DFT results

| compound | space group | functional | result |
|---|---|---|---|
| SnGe2Se2S | Cmc21 | r²SCAN+rVV10 | effective mass of electrons 0.73 m_0 |
| InPd4Y2Si3 | P-4m2 | r²SCAN | energy width ΔE of the hyperbolic window 0.00 eV; mean interband ε″ (800–2500 nm) 27 |
| C15H13Br4NO4 | P-1 | HSE06 | calculated electronic band gap 3.31 eV |
| In4YBr7 | C2/m | HSE06 | calculated electronic band gap 2.60 eV |
| LaBa2SbO6 | Fm-3m | r²SCAN shifted to the HSE06 gap | RI (long-wavelength limit) 1.94; optical permittivity ε_opt 3.77; refractive index at 589 nm 1.97; Abbe number 42; absorption threshold for vertical transitions at α = 1 μm⁻¹ 6.47 eV; calculated absorption onset energy minus bandgap 0.65 eV |
| Rb2RuCl4F2 | C2/m | r²SCAN+rVV10 | largest magnetic moment from the spin density integrated over an atomic sphere 1.14 μB |
| Li7SbO6 | R3 | r²SCAN | electron effective mass m_n* (density of states) 0.67 m_0; N_c at 300 K 1.4e+19 cm^-3; energy separation to the next conduction band 3.12 eV; hole effective mass 14 m_0; effective hole mass for density of states calculations 26 m_0; N_v at 300 K 3.3e+21 cm^-3 |
| PtNi3Co | P21/m | r²SCAN | bulk modulus 220 GPa |